Crystal & Symmetry & System & Method & Remark & Result \\
\hline
zinc-blende indium(III) phosphide & F-43m & pair made of a H interstitial defect and a B-for-In substitution, charge +1, C3v symmetry & PBEsol at r2SCAN's lattice & - & defect bond length d_H-P from a single-k-point calculation in the 64-site supercell 1.440 Å; mean bond length d_B–P from the defect B to its 3 nearest P atoms (64-atom host supercell, 1×1×1 k-mesh) 1.969 Å \\
purple gold (AuAl2) & Fm-3m & vacancy-assisted Mo migration, on Al's site, paired with a vacancy of Al & optB86b-vdW on r2SCAN geometries & not checked against measurements; activation energies built on it missed their lab check & energy of the highest solute–vacancy exchange transition state above the lowest-energy solute–vacancy pair 2.35 eV \\
α-quartz germanium oxide & - & S-for-O substitution, charge +1, spin 1/2, about C1 symmetry, nucleus: O with 2 Ge at 1.74 to 1.75 Å, 3.39 Å from the atom with the most spin & DFT-HSE06 & a lower, rearranged state exists & local p-channel spin population (PAW-sphere projection) 0.008 electrons \\
In-Ga-Zn oxide (amorphous, 2:3:1 metal atomic ratio) & - & O atom (bonded to 1 In and 3 Ga; 3.82 Å from the defect) at interstitial H (charge +1; as a hydroxyl; nearest metals Zn at 2.3 Å, Ga at 2.6 Å, In at 2.6 Å, In at 2.7 Å and Ga at 2.9 Å) & DFT-r2SCAN & not checked against measurements; a learned potential made the glass; without the cell's charged background, about 0.2 eV higher per unit of positive charge; with the core hole its sign may differ & O 1s XPS binding energy shift (initial-state approximation) referenced to the mean of all O sites in the defect-free film 0.53 eV; initial-state O 1s core-level shift (CLS) from the same atom's binding energy in the pristine structure 0.09 eV \\
α-Al2O3 & R-3c & C on Al's site next to La on Al's site, charge -2, spin 1/2, about C1 symmetry, nucleus: O with 3 Al at 1.77 to 1.83 Å, 2.43 Å from the atom with the most spin & DD-PBE0 on HSE06 geometries & - & a_iso(¹⁷O) -50.5 MHz; anisotropic ¹⁷O hyperfine coupling constant b (A∥ = a + 2b) -9.19 MHz; C_Q(¹⁷O) 3.59 MHz; spin-up minus spin-down electron count in the atom's Voronoi cell 0.056 electrons \\
amorphous In-Zn oxide (In:Zn = 1:1) & - & Zn atom (bonded to 4 O; 3.70 Å from the defect) at interstitial H (charge +1; as a hydroxyl; nearest metals Zn at 2.3 Å, Zn at 2.3 Å, Zn at 2.6 Å, In at 2.6 Å and In at 2.8 Å) & DFT-r2SCAN & such values missed their lab check; a learned potential made the glass & ⁶⁷Zn quadrupolar coupling constant C_Q 19.3 MHz; asymmetry η_Q of the quadrupole coupling tensor 0.45 \\
amorphous HfO2 with 6.7 F atoms/nm² & - & surface Hf atom (bonded to 5 O and F, and to C of the adsorbate; 3.3 Å below the adsorbate-free surface's top heavy atom) beside intact adsorbed AlEt3, coverage 0.84 per nm² & r2SCAN+rVV10 & one small patch, and a learned potential made the glass; the surface is metastable, as it has a lower form & minimum bond distance r_min(Hf–O) 2.00 Å; Hf-O bond length (max) 2.63 Å; length of the Hf–F bond 2.12 Å; Hf(surface)-C(adsorbate) bond distance 2.68 Å \\
B-niobia & C2/c & As-for-Nb substitution & DFT-HSE06 & the carriers may be the host's own; a charge may not be stable; the host's gap is unsure & ε(2+/4+) − E_v 1.02 eV; E_c − ε(2+/4+) 3.06 eV; ε(0/2+) − E_v 1.29 eV; E_c − ε(0/2+) 2.79 eV \\